Calculated properties

The band of the bend of CH bonded to two C and Ru (mixed with the C-C stretch of CH bonded to two C and Ru; the highest in wavenumber of 6 such; 2 modes per cell) at the reacting site after the step O-H* + RuCpEt(CO)2 → O-Ru(C5H5)(CO)2* + C2H6 on α-cristobalite SiO2(101) surface with 4.9 single silanol groups per nm² (1.6 nm² cell) was studied in r²SCAN+rVV10 (remark: such values missed their lab check in r2SCAN+rVV10; the product may have lower forms), where its harmonic band position averaged over modes with intensities as weights equals 1450 cm-1 and its harmonic frequency with H replaced by D equals 1335 cm-1.
Within r²SCAN with semicore states, an O atom (bonded to 2 In, 1 Ga and 1 Zn at 1.87 to 2.34 Å) in a-InGaZnO (In:Ga:Zn = 1:4:1) (defect-free, quenched sample 6) (remark: such values missed their lab check; a learned potential made the glass; the sign means little, as η is near 1) is found to have a ¹⁷O quadrupole coupling C_Q (eQV_zz/h) of 2.63 MHz.
A Zn atom (bonded to 4 O; 3.21 Å from the defect) at interstitial H (charge +1; as a hydroxyl; nearest metals Ga at 2.3 Å, In at 2.7 Å, In at 2.7 Å, In at 2.9 Å and In at 2.9 Å) in a-InGaZnO (In:Ga:Zn = 3:1:2) was studied in HSE06 on r²SCAN geometries (remark: such values missed their lab check; a learned potential made the glass; includes a lasting rearrangement of the glass), where its ⁶⁷Zn C_Q equals -23.8 MHz.
Within hybrid DFT (HSE06), Al on Si's site next to B on C's site in 3C-SiC (space group F-43m) (3C polytype, charge -1, spin 1/2, about C3v symmetry, nucleus: C with 4 Si at 1.88 to 1.89 Å, 6.31 Å from the atom with the most spin, mean of 3 alike) is found to have a principal ¹³C hyperfine coupling constant of smallest magnitude of 2.04 MHz, a ¹³C hyperfine tensor eigenvalue with the second-largest absolute value of 2.09 MHz, a largest-magnitude principal value of the ¹³C hyperfine tensor of 4.61 MHz and a part of the ¹³C hyperfine constant a_iso due to core-electron spin polarization of -0.84 MHz.
the gas-phase dissociation Si(SiMe3)Cl3 → SiCl3 + SiMe3 was studied in CCSD(T)//ωB97X-D3(BJ) (remark: not checked against measurements), where its BDE(0 K) equals 3.62 eV.
Within DFT-LDA, wurtzite GaN alloyed with Mg and Sn at 16.7% and 16.7% of the cation sites, respectively (stress-free, one quasi-random Ga32Mg8Sn8N48 cell) (remark: not checked against measurements) is found to have an ε⊥(0) relative to c at fixed strain of 10.59 and a static dielectric constant parallel to c at constant strain, ε∥^S of 11.81.
An Au interstitial (Au_{i}) in hafnium zirconate (space group P-1, triclinic) (an ordered alloy) was studied in hybrid DFT (HSE06), where its nearest-neighbor Au-O distance (charge state +3) equals 1.96 Å, its nearest-neighbor Au-O distance (charge state +1) equals 2.05 Å and its nearest-neighbor Au-O distance (charge state -1) equals 2.20 Å.
Within rev-vdW-DF2, N2 on Rh(111) with 1.9 preadsorbed MeCp ligands per nm² (1.57 nm² cell) is found to have a q_Bader(ads) of -0.27 e, an adsorbate-induced work function change of 0.15 eV and an upper end of the adsorbate's harmonic vibrational spectrum of 2098 cm-1.